Q: What does r2SCAN+rVV10 give for the reaction O-H* + (O)2SiCl2* → (O)3SiCl* + HCl (later ligand exchange; following O-H* + SiCl4 → O-SiCl3* + HCl and then O-H* + O-SiCl3* → (O)2SiCl2* + HCl; the grafted Si is bonded to two O of the surface) on hydroxylated α-phase Al$_2$O$_3$(0001) at 15.3 bridging OH per nm² (A$_{cell}$ = 1.37 nm²)?
A: The post-reaction bond distance R(Si-O) of the newly formed bond is 1.62 Å.

Task: estimate the r2SCAN+rVV10 result for the reaction SiH3(NiPr2) → SiH3* + NiPr2* (dissociative adsorption) on bare (101) surface of anatase TiO$_2$ (A$_{cell}$ = 1.16 nm²).
Answer: post-reaction bond distance R(Si-O) of the newly formed bond 1.65 Å and post-reaction bond distance R(N-Ti) of the newly formed bond 1.91 Å